First-principles data

formula	space group	case	functional	remark	result
Hg₆Mg₂S₅Se₃	P3m1	biaxially strained by +2.4% in the (11-20) plane	GGA-PBEsol	-	mean atomic volume 27 Å^3/atom
FeMnNiPt	Pmmm	-	PET-OMat-S (machine-learned potential)	-	ΔH_f -0.2 eV per atom
GeHgSe	Pmn2₁	-	HSE	-	calculated energy band gap 0.0 eV
LiNaRaS₄Sn	I-4	-	PET-MAD-S 1.6 (machine-learned potential)	-	elastic stiffness constant C44 18.60 GPa; Hill-averaged Poisson ratio 0.291; longitudinal sound speed in the polycrystalline material 3.783 km s⁻¹; polycrystalline transverse sound velocity 2.055 km s⁻¹; Debye temperature Θ_D from the average sound velocity 229.2 K
Ca4Mg4Si3Ge	I4mm	+1% biaxial strain in the (001) plane	r²SCAN	-	E(ε) − E(0) 1.375 meV atom⁻¹; average in-plane stress (tensile positive) 0.977 GPa
Mg2Si	Fm-3m	+2.4% uniaxial strain along [111], other dimensions held	r²SCAN	-	lowest optical-branch frequency at the BZ center (negative for an imaginary mode) 254.6 cm-1
Li₂PbRaSe₄	I-42m	-	GGA-PBEsol	-	elastic stiffness constant C13 22.17 GPa; elastic stiffness constant C33 40.08 GPa; elastic stiffness constant C44 14.59 GPa; Hill-averaged Poisson ratio 0.298; longitudinal sound speed in the polycrystalline material 3.052 km s⁻¹; polycrystalline transverse sound velocity 1.637 km s⁻¹
Ni₇Pt₅	Pmmm	-	MACE-MPA-0 (machine-learned potential)	without LO-TO splitting	highest Γ-point phonon frequency 243 cm-1